When Sn$_{3}$Pt$_{2}$S$_{8}$Se$_{2}$ (No. 156) (uniaxial ε_[11$\bar{2}$0] = -1.5%, ε$_{⊥}$ = 0) is calculated with optPBE-vdW, the energy relative to the unstrained cell is 2.301 meV/atom and the uniaxial stress, positive in tension is -2.043 GPa.

When YZrSn$_{4}$ (No. 216) is calculated with DFT-PBEsol, the lowest optical phonon at the zone centre (negative if imaginary) is -66.29 cm⁻¹.